Calculations on LiGaGe2Si5As2 in P31m with r2SCAN+rVV10 yield a modulus of rigidity of 32 GPa and an E of 83 GPa.

With r2SCAN, we obtain for Ag3 Co1 in P4/nmm, #129 a computed band gap of 0.00 eV.

Calculations on Cu1 Mn1 O7 Pt2 in P-1, #2 with r2SCAN+U yield a compression modulus of 193 GPa.

Calculations on CaMo2O4 in P-1 (temperature: 300, mass of: Ca, mass: 112.0) with Boltzmann equation in r2SCAN, with Ca's mass set to 112 yield a share of κ_lat due to interband phonon tunnelling at room temperature (r2SCAN, Boltzmann equation, mass substitution on one element) of 1.11 %, a Γ_4ph/Γ_total of heat-carrying phonons at room temperature (r2SCAN, BTE, mass of one element changed) of 3.0 %, a phonon MFP at 50% κ_L accumulation at room temperature from the r2SCAN BTE with the atomic mass of one element modified of 64.9 nm, an a-axis lattice thermal conductivity κ_lat at room temperature with mass substitution on one element (r2SCAN, phonon BTE) of 16.27 W/m·K, a b-direction κ_ph at room temperature from the Peierls–Boltzmann equation at the r²SCAN level, with one element assigned a different atomic mass of 16.13 W/m·K and a c-axis lattice thermal conductivity at room temperature from the Boltzmann transport equation in r2SCAN with the atomic mass of one element altered of 12.18 W/m·K.

With r2SCAN, we obtain for Hf3 Os4 Sc1 in Im-3m, #229 a ΔH_f of -0.72 eV/atom.

Calculations on Ga3Al7Se15 in Cc with r2SCAN yield a ρ of 4.15 g cm⁻³ and an E_coh of 3.77 eV/atom.

Calculations on Be1 Li2 S4 Si1 in P-42c, #112 with r2SCAN yield a ΔH_f of -1.19 eV/atom.

With r2SCAN, we obtain for the (201) face of Ag2 O3 Pd1 in C2/m, #12 a surface energy σ of 0.80 J m⁻².

Calculations on Li5 Nb5 O25 Si1 Ti4 in P1, #1 with r2SCAN yield a magnetization M of 0.00 Bohr magnetons per atom.

With r2SCAN, we obtain for the (100) face of germanium ditelluride in I-42d, #122 a surface energy σ of 0.30 J m⁻².

Calculations on Hf2Ir4InSn in P4/mmm with PBEsol yield a compression modulus of 227 GPa.

Calculations on Mo1 N1 Re2 in P-6m2, #187 with r2SCAN yield a compression modulus of 375 GPa.

With an independent-particle absorption spectrum (r2SCAN+rVV10, shifted to HSE06's gap), we obtain for Cu2 Na2 S1 Se1 in P-6m2, #187 a computed blueshift of the optical absorption onset from the electronic band gap of 0.01 eV, a double refraction for 589 nm light of 0.586 and a real part of the complex refractive index at 589 nm of 2.66.

With Boltzmann equation in PET-MAD, on a structure that the potential relaxed and DFT didn't, we obtain for Hg1 La1 Rb1 Te3 in Pnma, #62 (temperature: 300) an isotropic average of the lattice thermal conductivity κ_l at room temperature from MLP-based BTE calculations of 0.39 W/m·K, a highest principal lattice thermal conductivity at room temperature from the Peierls–Boltzmann equation with a machine-learned force field of 0.63 W/m·K, a smallest principal value of the MLIP-based BTE lattice thermal conductivity tensor at room temperature of 0.18 W/m·K, a κ_L,max/κ_L,min at room temperature (MLIP, BTE) of 3.54, an isotropic average of κ_l at room temperature in the absence of isotopic disorder (MLFF-based Boltzmann transport calculation) of 0.39 W/m·K and a mean ratio of phonon linewidth to phonon frequency at room temperature from the Boltzmann equation with MLIP force constants of 5.82 %.

With Boltzmann equation in r2SCAN+rVV10, with O's mass set to 4, we obtain for TaOBr2 in C2/m (temperature: 300, mass of: O, mass: 4.0) an average lattice thermal conductivity at room temperature (BTE, r2SCAN) with the atomic mass of one element changed of 12.36 W/m·K, a r2SCAN Boltzmann-transport lattice thermal conductivity κ_l along the best-conducting direction at room temperature after mass substitution on one element of 21.70 W/m·K, a minimum over directions of the lattice thermal conductivity κ_l at room temperature from r2SCAN Boltzmann transport with mass substitution on one element of 0.89 W/m·K, a ratio of maximum to minimum directional lattice thermal conductivity at room temperature from the Boltzmann transport equation with r2SCAN and an altered atomic mass for one element of 24.51, a κ_lat (avg., isotopically pure, 300 K, r2SCAN-BTE, mass of one element modified) of 12.45 W/m·K and an average phonon linewidth-to-frequency ratio at room temperature from the r2SCAN Boltzmann transport equation with the mass of one element modified of 1.30 %.

With r2SCAN, we obtain for vanadium dioxide in Pbcn, #60 a ρ of 4.70 g cm⁻³, an energy relative to competing phases of 14 meV per atom, an E_coh of 6.07 eV/atom and a total density of states (TDOS) at E_F of 0.29 per eV per atom. Experimentally, VO2 (monoclinic, P21/c) has a cohesive energy of 5.9241 eV per atom (0 K). Experimentally, VO2 (P21/c) has a density of 4.65 g/cm³ (specific gravity).

Calculations on Al2 C1 N2 W1 in R3m, #160 with r2SCAN yield a ΔH_f of -0.92 eV/atom.

Calculations on the (114) face of Al4 Cu1 Lu1 in I4/mmm, #139 with r2SCAN yield a work function φ of 4.07 eV.

Calculations on the (010) face of copper(I) perrhenate in Cmcm, #63 with r2SCAN+U yield a surface energy σ of 0.18 J m⁻².

Calculations on Bi12 Br4 La1 Sr15 in I4/mmm, #139 with r2SCAN+rVV10 yield a ρ of 5.91 g cm⁻³, an energy relative to competing phases of 130 meV per atom, an E_coh of 3.42 eV/atom and a total density of states (TDOS) at E_F of 0.51 per eV per atom.

Calculations on Si2Te3 in R-3m with r2SCAN, from the optical spectrum yield a plasma frequency of the Drude term of 4.31 eV.

Calculations on Ba1 O48 Pb14 Sn1 Ti16 in P4mm, #99 with r2SCAN yield a magnetization M of 0.00 Bohr magnetons per atom.

Calculations on Hg2 O8 Si3 in P21/c, #14 with r2SCAN yield a ΔH_f of -2.16 eV/atom.

Calculations on Pt2 Se4 Th1 in P42/mmc, #131 with r2SCAN yield a ΔH_f of -1.08 eV/atom.